Relaxed structures from a DFT study of these cases:
- a 2-atom Co cluster on Si(100)-(2×1), with one OH and one H on each dimer, and every OH on the same side of the row
- a single Co adatom on Si(100)-(2×1), with one OH and one H on each dimer, and every OH on the same side of the row
- a 3-atom Co cluster on Si(100)-(2×1), with one OH and one H on each dimer, and every OH on the same side of the row

They can include metastable forms and reference structures, such as a clean host or a free molecule. Learned potentials proposed many of the starting structures, and made any amorphous part.

A slab (CoH24O4Si56, net moment 1 μB), relaxed in r2SCAN+rVV10 with the first 32 atoms held:
85
Lattice="10.8715 0 0 0 10.8715 0 0 0 29.5" pbc="T T F"
H 0.806 0.806 2.006
H 6.239 0.804 2
H 1.912 1.912 2.006
H 7.35 1.914 2
H 3.524 3.524 2.006
H 8.957 3.522 2
H 4.63 4.63 2.006
H 10.068 4.632 2
H 0.804 6.239 2
H 6.242 6.242 2.006
H 7.348 7.348 2.006
H 1.914 7.35 2
H 3.522 8.957 2
H 8.959 8.959 2.006
H 4.632 10.068 2
H 10.066 10.066 2.006
Si 0 0 2.928
Si 5.436 0 2.928
Si 2.718 2.718 2.928
Si 8.154 2.718 2.928
Si 0 5.436 2.928
Si 5.436 5.436 2.928
Si 2.718 8.154 2.928
Si 8.154 8.154 2.928
Si 4.077 1.359 4.287
Si 9.513 1.359 4.287
Si 1.359 4.077 4.287
Si 6.795 4.077 4.287
Si 4.077 6.795 4.287
Si 9.513 6.795 4.287
Si 1.359 9.513 4.287
Si 6.795 9.513 4.287
Si 8.132 0.015 5.641
Si 10.857 2.74 5.641
Si 0.014 8.136 5.639
Si 2.735 10.859 5.638
Si 5.457 2.701 5.652
Si 8.171 5.415 5.651
Si 2.698 5.457 5.651
Si 5.415 8.174 5.65
Si 1.357 1.359 6.928
Si 4.083 4.086 6.941
Si 6.785 6.787 6.939
Si 9.513 9.513 6.927
Si 6.792 1.341 7.073
Si 9.533 4.082 7.072
Si 1.336 6.791 7.068
Si 4.081 9.538 7.066
Si 2.738 2.704 8.239
Si 8.168 8.129 8.235
Si 5.458 5.413 8.277
Si 0.005 10.865 8.255
Si 8.214 2.661 8.435
Si 2.661 8.214 8.422
Si 0.006 5.434 8.501
Si 5.439 10.867 8.498
Si 4.018 1.445 9.743
Si 1.461 3.994 9.712
Si 6.826 4.05 9.686
Si 4.037 6.835 9.671
Si 9.425 6.853 9.746
Si 6.867 9.396 9.704
Si 9.593 1.273 9.753
Si 1.282 9.591 9.752
Co 5.38 5.481 10.731
Si 8.626 10.344 10.943
Si 2.226 0.511 10.954
Si 0.512 2.229 10.955
Si 5.024 3.168 10.991
Si 3.165 4.974 10.992
Si 7.696 5.856 10.997
Si 5.89 7.699 11.009
Si 10.361 8.646 10.954
H 5.485 2.672 12.323
H 8.192 5.393 12.328
H 2.595 0.134 12.352
H 10.733 8.283 12.355
O 0.027 2.665 12.484
O 2.457 5.315 12.464
O 5.441 8.282 12.496
O 8.035 10.699 12.46
H 5.936 9.051 12.802
H 0.542 3.37 12.891
H 8.568 0.411 13.008
H 2.977 5.863 13.06

A slab (CoH24O4Si56, net moment 1 μB), relaxed in r2SCAN+rVV10 with the first 32 atoms held:
85
Lattice="10.8715 0 0 0 10.8715 0 0 0 29.5" pbc="T T F"
H 0.806 0.806 2.006
H 6.239 0.804 2
H 1.912 1.912 2.006
H 7.35 1.914 2
H 3.524 3.524 2.006
H 8.957 3.522 2
H 4.63 4.63 2.006
H 10.068 4.632 2
H 0.804 6.239 2
H 6.242 6.242 2.006
H 7.348 7.348 2.006
H 1.914 7.35 2
H 3.522 8.957 2
H 8.959 8.959 2.006
H 4.632 10.068 2
H 10.066 10.066 2.006
Si 0 0 2.928
Si 5.436 0 2.928
Si 2.718 2.718 2.928
Si 8.154 2.718 2.928
Si 0 5.436 2.928
Si 5.436 5.436 2.928
Si 2.718 8.154 2.928
Si 8.154 8.154 2.928
Si 4.077 1.359 4.287
Si 9.513 1.359 4.287
Si 1.359 4.077 4.287
Si 6.795 4.077 4.287
Si 4.077 6.795 4.287
Si 9.513 6.795 4.287
Si 1.359 9.513 4.287
Si 6.795 9.513 4.287
Si 8.129 0.025 5.64
Si 5.447 2.704 5.641
Si 2.693 5.461 5.64
Si 0.014 8.142 5.641
Si 2.74 10.85 5.64
Si 10.854 2.736 5.656
Si 8.179 5.411 5.652
Si 5.425 8.165 5.663
Si 1.365 1.352 6.939
Si 4.073 4.085 6.92
Si 6.803 6.786 6.945
Si 9.502 9.514 6.92
Si 6.793 1.373 7.062
Si 9.517 4.075 7.092
Si 1.347 6.798 7.062
Si 4.08 9.512 7.063
Si 10.868 10.85 8.249
Si 2.737 2.72 8.251
Si 5.451 5.407 8.257
Si 8.179 8.137 8.259
Si 5.502 0.017 8.487
Si 8.15 2.709 8.484
Si 0.011 5.441 8.485
Si 2.703 8.09 8.486
Co 3.373 10.219 9.218
Si 9.574 1.274 9.721
Si 1.435 4.006 9.724
Si 4.146 6.69 9.73
Si 6.891 9.435 9.734
Si 1.236 9.527 9.75
Si 4.064 1.485 9.751
Si 6.737 4.129 9.753
Si 9.463 6.855 9.753
Si 0.5 2.2 10.914
Si 7.654 5.938 10.947
Si 5.928 7.645 10.943
Si 2.211 0.509 10.963
Si 4.957 3.233 11.012
Si 3.215 4.916 10.977
Si 10.361 8.636 11.012
Si 8.661 10.361 10.978
H 2.561 0.155 12.37
H 5.328 2.856 12.409
H 8.011 5.58 12.354
H 10.737 8.263 12.408
O 0.005 2.553 12.466
O 2.668 5.316 12.498
O 5.396 8.031 12.474
O 8.129 10.774 12.501
H 8.674 0.538 12.976
H 0.559 3.171 12.953
H 3.207 5.945 12.987
H 5.939 8.656 12.965

A slab (CoH24O4Si56, net moment 1 μB), relaxed in r2SCAN+rVV10 with the first 32 atoms held:
85
Lattice="10.8715 0 0 0 10.8715 0 0 0 29.5" pbc="T T F"
H 0.806 0.806 2.006
H 6.239 0.804 2
H 1.912 1.912 2.006
H 7.35 1.914 2
H 3.524 3.524 2.006
H 8.957 3.522 2
H 4.63 4.63 2.006
H 10.068 4.632 2
H 0.804 6.239 2
H 6.242 6.242 2.006
H 7.348 7.348 2.006
H 1.914 7.35 2
H 3.522 8.957 2
H 8.959 8.959 2.006
H 4.632 10.068 2
H 10.066 10.066 2.006
Si 0 0 2.928
Si 5.436 0 2.928
Si 2.718 2.718 2.928
Si 8.154 2.718 2.928
Si 0 5.436 2.928
Si 5.436 5.436 2.928
Si 2.718 8.154 2.928
Si 8.154 8.154 2.928
Si 4.077 1.359 4.287
Si 9.513 1.359 4.287
Si 1.359 4.077 4.287
Si 6.795 4.077 4.287
Si 4.077 6.795 4.287
Si 9.513 6.795 4.287
Si 1.359 9.513 4.287
Si 6.795 9.513 4.287
Si 8.133 0.015 5.644
Si 5.458 2.692 5.644
Si 10.857 2.739 5.644
Si 8.181 5.413 5.643
Si 2.699 5.455 5.647
Si 0.01 8.139 5.641
Si 5.417 8.172 5.646
Si 2.732 10.863 5.64
Si 1.361 1.367 6.94
Si 4.09 4.081 6.923
Si 6.791 6.779 6.92
Si 9.504 9.509 6.939
Si 6.789 1.339 7.079
Si 9.535 4.085 7.079
Si 1.335 6.789 7.066
Si 4.082 9.538 7.064
Si 2.746 2.723 8.246
Si 5.451 5.421 8.234
Si 8.149 8.121 8.242
Si 10.864 0.006 8.253
Si 8.203 2.672 8.443
Si 2.637 8.236 8.421
Si 0.01 5.437 8.508
Si 5.436 10.861 8.504
Si 4.038 6.848 9.611
Si 4.033 1.462 9.746
Si 1.488 4.026 9.738
Si 6.837 4.035 9.745
Si 6.836 9.369 9.728
Si 9.588 1.278 9.759
Si 9.406 6.837 9.75
Si 1.26 9.611 9.757
Co 5.379 5.487 10.499
Si 8.611 10.337 10.946
Si 2.228 0.529 10.951
Si 0.519 2.243 10.958
Si 10.341 8.645 10.952
Si 5.004 3.183 11.05
Si 3.244 4.927 11.053
Si 7.68 5.875 11.057
Si 5.932 7.627 11.074
H 2.592 0.151 12.35
H 5.345 2.7 12.418
H 8.163 5.527 12.422
H 10.714 8.286 12.353
O 0.024 2.665 12.488
O 2.551 5.275 12.524
O 8.021 10.695 12.464
O 5.501 8.204 12.566
H 5.951 9.011 12.839
H 0.555 3.343 12.919
H 8.567 0.387 13.02
H 3.121 5.752 13.136

A slab (CoH24O4Si56), relaxed in PBEsol with the first 32 atoms held:
85
Lattice="10.8715 0 0 0 10.8715 0 0 0 29.5" pbc="T T F"
H 0.806 0.806 2.006
H 6.239 0.804 2
H 1.912 1.912 2.006
H 7.35 1.914 2
H 3.524 3.524 2.006
H 8.957 3.522 2
H 4.63 4.63 2.006
H 10.068 4.632 2
H 0.804 6.239 2
H 6.242 6.242 2.006
H 7.348 7.348 2.006
H 1.914 7.35 2
H 3.522 8.957 2
H 8.959 8.959 2.006
H 4.632 10.068 2
H 10.066 10.066 2.006
Si 0 0 2.928
Si 5.436 0 2.928
Si 2.718 2.718 2.928
Si 8.154 2.718 2.928
Si 0 5.436 2.928
Si 5.436 5.436 2.928
Si 2.718 8.154 2.928
Si 8.154 8.154 2.928
Si 4.077 1.359 4.287
Si 9.513 1.359 4.287
Si 1.359 4.077 4.287
Si 6.795 4.077 4.287
Si 4.077 6.795 4.287
Si 9.513 6.795 4.287
Si 1.359 9.513 4.287
Si 6.795 9.513 4.287
Si 8.133 0.015 5.641
Si 5.458 2.691 5.641
Si 10.857 2.739 5.641
Si 8.182 5.412 5.639
Si 2.698 5.457 5.644
Si 0.011 8.139 5.638
Si 5.415 8.174 5.644
Si 2.732 10.863 5.638
Si 1.361 1.369 6.937
Si 4.093 4.085 6.915
Si 6.788 6.777 6.912
Si 9.503 9.51 6.936
Si 6.787 1.335 7.071
Si 9.538 4.087 7.072
Si 1.334 6.789 7.061
Si 4.082 9.539 7.059
Si 10.866 0.005 8.249
Si 2.75 2.726 8.235
Si 5.462 5.412 8.229
Si 8.147 8.117 8.232
Si 8.209 2.664 8.43
Si 2.637 8.235 8.419
Si 0.008 5.441 8.503
Si 5.433 10.862 8.499
Si 4.046 6.84 9.585
Si 4.042 1.474 9.736
Si 1.5 4.042 9.72
Si 6.848 4.023 9.727
Si 9.393 6.827 9.74
Si 6.815 9.352 9.712
Si 9.588 1.274 9.755
Si 1.26 9.61 9.752
Co 5.395 5.473 10.494
Si 2.231 0.54 10.935
Si 0.531 2.247 10.945
Si 10.329 8.642 10.937
Si 8.602 10.322 10.932
Si 5.009 3.202 11.044
Si 3.259 4.938 11.04
Si 7.663 5.864 11.05
Si 5.921 7.605 11.068
H 2.593 0.164 12.347
H 5.352 2.692 12.415
H 8.174 5.513 12.418
H 10.701 8.285 12.351
O 0.047 2.675 12.485
O 2.559 5.282 12.52
O 8.009 10.676 12.458
O 5.509 8.192 12.57
H 5.977 9.01 12.821
H 0.598 3.361 12.902
H 8.565 0.377 13.013
H 3.149 5.752 13.136

A slab (Co2H24O4Si56, net moment 4 μB), relaxed in r2SCAN+rVV10 with the first 32 atoms held:
86
Lattice="10.8715 0 0 0 10.8715 0 0 0 29.5" pbc="T T F"
H 0.806 0.806 2.006
H 6.239 0.804 2
H 1.912 1.912 2.006
H 7.35 1.914 2
H 3.524 3.524 2.006
H 8.957 3.522 2
H 4.63 4.63 2.006
H 10.068 4.632 2
H 0.804 6.239 2
H 6.242 6.242 2.006
H 7.348 7.348 2.006
H 1.914 7.35 2
H 3.522 8.957 2
H 8.959 8.959 2.006
H 4.632 10.068 2
H 10.066 10.066 2.006
Si 0 0 2.928
Si 5.436 0 2.928
Si 2.718 2.718 2.928
Si 8.154 2.718 2.928
Si 0 5.436 2.928
Si 5.436 5.436 2.928
Si 2.718 8.154 2.928
Si 8.154 8.154 2.928
Si 4.077 1.359 4.287
Si 9.513 1.359 4.287
Si 1.359 4.077 4.287
Si 6.795 4.077 4.287
Si 4.077 6.795 4.287
Si 9.513 6.795 4.287
Si 1.359 9.513 4.287
Si 6.795 9.513 4.287
Si 5.46 2.685 5.644
Si 10.852 2.729 5.647
Si 8.183 5.412 5.641
Si 2.703 5.457 5.639
Si 0.006 8.139 5.643
Si 5.409 8.184 5.648
Si 8.132 0.022 5.653
Si 2.739 10.865 5.652
Si 1.356 1.36 6.947
Si 4.072 4.057 6.912
Si 6.811 6.807 6.905
Si 9.502 9.514 6.941
Si 1.356 6.797 7.05
Si 6.794 1.357 7.093
Si 9.505 4.052 7.074
Si 4.086 9.543 7.088
Si 5.487 5.394 8.186
Si 2.715 2.732 8.273
Si 8.128 8.162 8.269
Si 0.015 10.844 8.266
Si 0.002 5.422 8.429
Si 2.689 8.187 8.437
Si 5.445 0.021 8.527
Si 8.169 2.684 8.508
Si 4.155 6.729 9.549
Si 6.724 4.118 9.747
Si 9.507 6.885 9.651
Si 9.597 1.243 9.756
Si 3.996 1.453 9.771
Si 1.39 4.029 9.753
Si 1.271 9.548 9.776
Si 6.877 9.459 9.798
Si 3.207 5.042 10.849
Si 7.616 5.983 10.855
Si 5.851 7.627 10.88
Si 2.207 0.495 10.971
Si 0.492 2.214 10.988
Si 4.89 3.279 10.986
Si 8.742 10.287 11.027
Si 10.479 8.517 11.127
Co 9.459 6.556 12
Co 0.876 6.693 12.033
H 10.626 5.411 12.332
O 2.733 5.856 12.301
H 2.587 0.135 12.372
H 5.245 2.954 12.4
H 8.068 5.728 12.425
O 5.145 7.824 12.394
O 0.06 2.609 12.54
O 8.192 10.741 12.532
H 3.424 6.477 12.594
H 10.725 3.549 12.666
H 8.782 0.437 13.038
H 5.633 8.34 13.043

A slab (Co2H24O4Si56, net moment 2 μB), relaxed in r2SCAN+rVV10 with the first 32 atoms held:
86
Lattice="10.8715 0 0 0 10.8715 0 0 0 29.5" pbc="T T F"
H 0.806 0.806 2.006
H 6.239 0.804 2
H 1.912 1.912 2.006
H 7.35 1.914 2
H 3.524 3.524 2.006
H 8.957 3.522 2
H 4.63 4.63 2.006
H 10.068 4.632 2
H 0.804 6.239 2
H 6.242 6.242 2.006
H 7.348 7.348 2.006
H 1.914 7.35 2
H 3.522 8.957 2
H 8.959 8.959 2.006
H 4.632 10.068 2
H 10.066 10.066 2.006
Si 0 0 2.928
Si 5.436 0 2.928
Si 2.718 2.718 2.928
Si 8.154 2.718 2.928
Si 0 5.436 2.928
Si 5.436 5.436 2.928
Si 2.718 8.154 2.928
Si 8.154 8.154 2.928
Si 4.077 1.359 4.287
Si 9.513 1.359 4.287
Si 1.359 4.077 4.287
Si 6.795 4.077 4.287
Si 4.077 6.795 4.287
Si 9.513 6.795 4.287
Si 1.359 9.513 4.287
Si 6.795 9.513 4.287
Si 8.135 0.03 5.645
Si 5.455 2.711 5.641
Si 10.854 2.715 5.639
Si 8.169 5.419 5.649
Si 2.722 5.454 5.638
Si 0.018 8.137 5.648
Si 5.406 8.173 5.646
Si 2.726 10.852 5.642
Si 6.794 6.81 6.935
Si 9.497 9.512 6.933
Si 1.349 1.34 6.951
Si 4.094 4.087 6.952
Si 6.806 1.395 7.068
Si 9.503 4.038 7.052
Si 1.401 6.805 7.052
Si 4.043 9.502 7.07
Si 2.718 2.716 8.245
Si 8.131 8.176 8.247
Si 5.476 5.44 8.283
Si 10.867 10.827 8.279
Si 5.369 0.071 8.391
Si 0.086 5.353 8.355
Si 8.167 2.713 8.52
Si 2.724 8.141 8.521
Si 9.575 6.737 9.56
Si 3.993 1.445 9.732
Si 1.434 3.991 9.734
Si 9.565 1.228 9.758
Si 6.76 4.166 9.801
Si 4.194 6.731 9.765
Si 1.268 9.546 9.8
Si 6.655 9.647 9.793
Co 8.12 8.18 10.461
Si 2.213 0.503 10.959
Si 0.478 2.196 10.953
Si 4.931 3.226 10.963
Si 3.216 4.941 10.959
Si 7.721 5.976 10.987
Si 5.898 7.777 11.026
Si 10.325 8.598 10.991
Si 8.519 10.401 11.042
Co 9.717 6.595 11.791
H 2.601 0.164 12.362
H 5.272 2.833 12.364
H 8.476 5.538 12.382
H 10.761 7.85 12.385
O 10.805 2.584 12.481
O 2.672 5.335 12.485
O 8.198 0.027 12.593
O 5.295 7.98 12.565
H 8.735 0.761 12.91
H 0.521 3.128 13.016
H 3.21 5.978 12.959
H 5.83 8.537 13.14

A slab (Co2H24O4Si56, net moment 2 μB), relaxed in PBEsol with the first 32 atoms held:
86
Lattice="10.8715 0 0 0 10.8715 0 0 0 29.5" pbc="T T F"
H 0.806 0.806 2.006
H 6.239 0.804 2
H 1.912 1.912 2.006
H 7.35 1.914 2
H 3.524 3.524 2.006
H 8.957 3.522 2
H 4.63 4.63 2.006
H 10.068 4.632 2
H 0.804 6.239 2
H 6.242 6.242 2.006
H 7.348 7.348 2.006
H 1.914 7.35 2
H 3.522 8.957 2
H 8.959 8.959 2.006
H 4.632 10.068 2
H 10.066 10.066 2.006
Si 0 0 2.928
Si 5.436 0 2.928
Si 2.718 2.718 2.928
Si 8.154 2.718 2.928
Si 0 5.436 2.928
Si 5.436 5.436 2.928
Si 2.718 8.154 2.928
Si 8.154 8.154 2.928
Si 4.077 1.359 4.287
Si 9.513 1.359 4.287
Si 1.359 4.077 4.287
Si 6.795 4.077 4.287
Si 4.077 6.795 4.287
Si 9.513 6.795 4.287
Si 1.359 9.513 4.287
Si 6.795 9.513 4.287
Si 8.132 0.032 5.639
Si 5.452 2.714 5.64
Si 10.854 2.716 5.637
Si 8.171 5.417 5.643
Si 2.721 5.453 5.638
Si 0.021 8.135 5.642
Si 5.404 8.175 5.641
Si 2.725 10.854 5.639
Si 6.793 6.809 6.921
Si 9.499 9.512 6.915
Si 1.348 1.341 6.951
Si 9.504 4.041 7.046
Si 4.093 4.09 6.956
Si 1.397 6.803 7.048
Si 6.808 1.399 7.06
Si 4.038 9.498 7.063
Si 2.717 2.716 8.248
Si 8.156 8.154 8.22
Si 5.484 5.445 8.28
Si 10.867 10.818 8.269
Si 5.361 0.077 8.374
Si 0.09 5.346 8.358
Si 8.167 2.719 8.505
Si 2.72 8.139 8.511
Si 9.579 6.731 9.577
Si 9.558 1.227 9.73
Si 3.995 1.442 9.729
Si 1.433 3.985 9.745
Si 6.669 9.633 9.737
Si 6.78 4.178 9.788
Si 4.188 6.735 9.753
Si 1.256 9.526 9.786
Co 8.106 8.196 10.436
Si 2.204 0.491 10.934
Si 0.472 2.172 10.938
Si 4.944 3.232 10.938
Si 3.23 4.935 10.951
Si 7.681 5.995 11.011
Si 5.898 7.751 11.027
Si 10.306 8.636 11.012
Si 8.545 10.404 11.037
Co 9.635 6.677 11.782
H 2.587 0.152 12.35
H 5.285 2.842 12.352
H 8.501 5.623 12.416
H 10.67 7.825 12.421
O 10.774 2.514 12.477
O 2.716 5.326 12.494
O 8.173 0.055 12.575
O 5.289 8.029 12.559
H 8.742 0.778 12.896
H 0.487 3.056 13.034
H 3.269 5.984 12.952
H 5.851 8.6 13.111

A slab (Co2H24O4Si56, net moment 2 μB), relaxed in rev-vdW-DF2 with the first 32 atoms held:
86
Lattice="10.8715 0 0 0 10.8715 0 0 0 29.5" pbc="T T F"
H 0.806 0.806 2.006
H 6.239 0.804 2
H 1.912 1.912 2.006
H 7.35 1.914 2
H 3.524 3.524 2.006
H 8.957 3.522 2
H 4.63 4.63 2.006
H 10.068 4.632 2
H 0.804 6.239 2
H 6.242 6.242 2.006
H 7.348 7.348 2.006
H 1.914 7.35 2
H 3.522 8.957 2
H 8.959 8.959 2.006
H 4.632 10.068 2
H 10.066 10.066 2.006
Si 0 0 2.928
Si 5.436 0 2.928
Si 2.718 2.718 2.928
Si 8.154 2.718 2.928
Si 0 5.436 2.928
Si 5.436 5.436 2.928
Si 2.718 8.154 2.928
Si 8.154 8.154 2.928
Si 4.077 1.359 4.287
Si 9.513 1.359 4.287
Si 1.359 4.077 4.287
Si 6.795 4.077 4.287
Si 4.077 6.795 4.287
Si 9.513 6.795 4.287
Si 1.359 9.513 4.287
Si 6.795 9.513 4.287
Si 10.855 2.715 5.65
Si 2.722 5.452 5.65
Si 8.136 0.029 5.654
Si 5.453 2.713 5.652
Si 8.168 5.421 5.658
Si 0.017 8.138 5.657
Si 5.408 8.172 5.655
Si 2.725 10.854 5.652
Si 1.348 1.34 6.974
Si 4.094 4.088 6.977
Si 6.795 6.811 6.956
Si 9.495 9.51 6.952
Si 6.809 1.397 7.083
Si 9.505 4.042 7.068
Si 1.397 6.804 7.068
Si 4.041 9.499 7.086
Si 2.719 2.714 8.278
Si 5.48 5.442 8.314
Si 8.155 8.153 8.275
Si 10.865 10.822 8.308
Si 5.367 0.072 8.411
Si 0.088 5.351 8.389
Si 8.168 2.72 8.539
Si 2.718 8.14 8.543
Si 9.587 6.726 9.634
Si 9.562 1.236 9.784
Si 3.997 1.441 9.771
Si 1.434 3.989 9.779
Si 6.774 4.173 9.837
Si 4.182 6.732 9.796
Si 1.259 9.532 9.836
Si 6.648 9.653 9.839
Co 8.108 8.193 10.5
Si 2.215 0.49 11.003
Si 0.476 2.189 10.998
Si 4.945 3.223 11.007
Si 3.221 4.938 11.007
Si 7.684 5.982 11.078
Si 5.876 7.759 11.091
Si 10.318 8.637 11.084
Si 8.533 10.425 11.105
Co 9.662 6.65 11.852
H 2.609 0.143 12.413
H 5.295 2.822 12.414
O 10.772 2.565 12.535
O 2.674 5.337 12.546
H 8.482 5.579 12.473
H 10.715 7.844 12.479
O 5.242 7.994 12.629
O 8.161 0.071 12.653
H 8.725 0.789 12.994
H 3.213 5.992 13.023
H 0.475 3.126 13.085
H 5.775 8.56 13.213

A slab (Co3H24O4Si56, net moment 3 μB), relaxed in r2SCAN+rVV10 with the first 32 atoms held:
87
Lattice="10.8715 0 0 0 10.8715 0 0 0 29.5" pbc="T T F"
H 0.806 0.806 2.006
H 6.239 0.804 2
H 1.912 1.912 2.006
H 7.35 1.914 2
H 3.524 3.524 2.006
H 8.957 3.522 2
H 4.63 4.63 2.006
H 10.068 4.632 2
H 0.804 6.239 2
H 6.242 6.242 2.006
H 7.348 7.348 2.006
H 1.914 7.35 2
H 3.522 8.957 2
H 8.959 8.959 2.006
H 4.632 10.068 2
H 10.066 10.066 2.006
Si 0 0 2.928
Si 5.436 0 2.928
Si 2.718 2.718 2.928
Si 8.154 2.718 2.928
Si 0 5.436 2.928
Si 5.436 5.436 2.928
Si 2.718 8.154 2.928
Si 8.154 8.154 2.928
Si 4.077 1.359 4.287
Si 9.513 1.359 4.287
Si 1.359 4.077 4.287
Si 6.795 4.077 4.287
Si 4.077 6.795 4.287
Si 9.513 6.795 4.287
Si 1.359 9.513 4.287
Si 6.795 9.513 4.287
Si 8.141 0.005 5.645
Si 5.469 2.656 5.65
Si 2.704 5.459 5.642
Si 0.048 8.122 5.633
Si 5.397 8.184 5.643
Si 2.739 10.86 5.632
Si 10.839 2.746 5.661
Si 8.17 5.429 5.65
Si 1.363 1.36 6.943
Si 4.086 4.064 6.897
Si 9.551 9.505 6.908
Si 6.782 6.802 6.956
Si 6.75 1.258 7.107
Si 9.483 4.075 7.104
Si 1.39 6.812 7.086
Si 4.052 9.551 7.098
Co 6.419 9.499 7.373
Si 2.688 2.787 8.243
Si 5.441 5.387 8.239
Si 8.229 8.137 8.244
Si 10.859 0.002 8.267
Si 8.111 2.663 8.479
Si 10.868 5.467 8.478
Si 2.667 8.191 8.543
Si 5.328 0.108 8.719
Co 3.071 10.523 8.999
Co 4.758 8.88 9.469
Si 9.583 1.312 9.741
Si 1.421 4.07 9.741
Si 6.701 4.099 9.739
Si 4.179 6.685 9.712
Si 3.921 1.599 9.825
Si 9.453 6.862 9.775
Si 6.941 9.45 9.773
Si 1.183 9.558 9.807
Si 0.487 2.279 10.948
Si 7.649 5.893 10.921
Si 2.131 0.536 11.008
Si 3.194 5.01 11.009
Si 6.01 7.626 11.022
Si 8.67 10.424 11.009
Si 4.905 3.306 11.054
Si 10.315 8.657 11.05
H 8.011 5.533 12.325
H 2.547 0.163 12.391
H 5.29 2.927 12.447
H 10.706 8.267 12.438
O 8.246 0.102 12.521
O 0.089 2.821 12.473
O 2.764 5.573 12.514
O 5.662 8.029 12.6
H 10.339 2.274 12.964
H 2.096 5.062 12.982
H 4.881 7.617 12.981
H 7.648 10.412 13.024

A slab (Co3H24O4Si56, net moment 2 μB), relaxed in PBEsol with the first 32 atoms held:
87
Lattice="10.8715 0 0 0 10.8715 0 0 0 29.5" pbc="T T F"
H 0.806 0.806 2.006
H 6.239 0.804 2
H 1.912 1.912 2.006
H 7.35 1.914 2
H 3.524 3.524 2.006
H 8.957 3.522 2
H 4.63 4.63 2.006
H 10.068 4.632 2
H 0.804 6.239 2
H 6.242 6.242 2.006
H 7.348 7.348 2.006
H 1.914 7.35 2
H 3.522 8.957 2
H 8.959 8.959 2.006
H 4.632 10.068 2
H 10.066 10.066 2.006
Si 0 0 2.928
Si 5.436 0 2.928
Si 2.718 2.718 2.928
Si 8.154 2.718 2.928
Si 0 5.436 2.928
Si 5.436 5.436 2.928
Si 2.718 8.154 2.928
Si 8.154 8.154 2.928
Si 4.077 1.359 4.287
Si 9.513 1.359 4.287
Si 1.359 4.077 4.287
Si 6.795 4.077 4.287
Si 4.077 6.795 4.287
Si 9.513 6.795 4.287
Si 1.359 9.513 4.287
Si 6.795 9.513 4.287
Si 8.138 0.013 5.633
Si 5.47 2.678 5.641
Si 8.17 5.399 5.647
Si 2.698 5.465 5.638
Si 0.065 8.118 5.618
Si 5.41 8.178 5.645
Si 2.726 10.855 5.644
Si 10.84 2.74 5.659
Si 1.342 1.346 6.947
Si 4.093 4.089 6.895
Si 6.763 6.772 6.925
Si 9.578 9.527 6.857
Si 6.732 1.286 7.082
Si 9.482 4.056 7.102
Si 1.412 6.838 7.079
Si 4.133 9.614 7.08
Co 6.466 9.791 7.172
Si 8.243 8.123 8.105
Si 2.71 2.757 8.195
Si 10.823 0.01 8.287
Si 5.394 5.433 8.29
Si 10.864 5.472 8.45
Si 8.092 2.664 8.499
Si 2.712 8.125 8.599
Si 5.386 0.084 8.737
Co 5.001 8.523 9.005
Co 3.221 10.329 9.155
Si 6.993 9.47 9.549
Si 1.408 4.022 9.656
Si 9.426 6.873 9.71
Si 9.519 1.28 9.805
Si 3.933 1.564 9.783
Si 6.688 4.134 9.755
Si 1.173 9.53 9.765
Si 4.069 6.625 9.854
Si 0.51 2.245 10.903
Si 7.62 5.964 10.918
Si 5.977 7.689 10.899
Si 2.142 0.493 10.972
Si 4.911 3.264 11.044
Si 10.311 8.617 11.016
Si 8.615 10.312 11.003
Si 3.112 4.85 11.062
H 8.016 5.639 12.333
H 2.511 0.189 12.401
O 0.276 2.899 12.437
H 5.292 2.859 12.442
H 10.696 8.198 12.409
O 5.817 8.347 12.442
O 7.996 10.65 12.509
O 2.531 5.194 12.579
H 4.951 8.764 12.599
H 1.765 4.632 12.817
H 7.32 9.993 12.779
H 10.699 2.335 13.089

A slab (Co3H24O4Si56, net moment 2 μB), relaxed in rev-vdW-DF2 with the first 32 atoms held:
87
Lattice="10.8715 0 0 0 10.8715 0 0 0 29.5" pbc="T T F"
H 0.806 0.806 2.006
H 6.239 0.804 2
H 1.912 1.912 2.006
H 7.35 1.914 2
H 3.524 3.524 2.006
H 8.957 3.522 2
H 4.63 4.63 2.006
H 10.068 4.632 2
H 0.804 6.239 2
H 6.242 6.242 2.006
H 7.348 7.348 2.006
H 1.914 7.35 2
H 3.522 8.957 2
H 8.959 8.959 2.006
H 4.632 10.068 2
H 10.066 10.066 2.006
Si 0 0 2.928
Si 5.436 0 2.928
Si 2.718 2.718 2.928
Si 8.154 2.718 2.928
Si 0 5.436 2.928
Si 5.436 5.436 2.928
Si 2.718 8.154 2.928
Si 8.154 8.154 2.928
Si 4.077 1.359 4.287
Si 9.513 1.359 4.287
Si 1.359 4.077 4.287
Si 6.795 4.077 4.287
Si 4.077 6.795 4.287
Si 9.513 6.795 4.287
Si 1.359 9.513 4.287
Si 6.795 9.513 4.287
Si 8.126 0.006 5.647
Si 0.046 8.126 5.637
Si 5.464 2.668 5.651
Si 10.844 2.739 5.676
Si 8.176 5.407 5.654
Si 2.703 5.462 5.65
Si 5.419 8.18 5.683
Si 2.748 10.857 5.659
Si 4.079 4.064 6.916
Si 9.537 9.507 6.904
Si 1.358 1.347 6.976
Si 6.778 6.762 6.956
Si 6.74 1.296 7.11
Si 9.493 4.078 7.124
Si 1.41 6.841 7.094
Si 4.16 9.633 7.129
Co 6.5 9.838 7.405
Si 8.184 8.144 8.209
Si 2.671 2.796 8.269
Si 5.426 5.38 8.277
Si 10.832 10.862 8.293
Si 8.096 2.682 8.516
Si 10.864 5.499 8.503
Si 2.671 8.188 8.613
Si 5.342 0.19 8.832
Co 3.068 10.491 9.078
Co 4.806 8.876 9.43
Si 6.947 9.491 9.741
Si 9.55 1.303 9.777
Si 1.394 4.076 9.778
Si 6.69 4.117 9.8
Si 4.148 6.68 9.751
Si 9.424 6.903 9.78
Si 1.145 9.535 9.839
Si 3.894 1.639 9.887
Si 0.452 2.279 10.993
Si 7.631 5.942 10.968
Si 5.949 7.643 11.036
Si 2.101 0.529 11.057
Si 4.886 3.341 11.14
Si 3.151 5.025 11.07
Si 10.283 8.655 11.118
Si 8.636 10.418 11.07
H 8.015 5.596 12.381
H 2.523 0.16 12.451
O 0.051 2.847 12.524
H 5.269 2.941 12.537
H 10.689 8.235 12.503
O 8.178 0.113 12.581
O 2.676 5.616 12.565
O 5.688 8.097 12.632
H 10.301 2.298 13.033
H 1.99 5.101 13.024
H 4.777 8.003 12.958
H 7.548 10.424 13.068
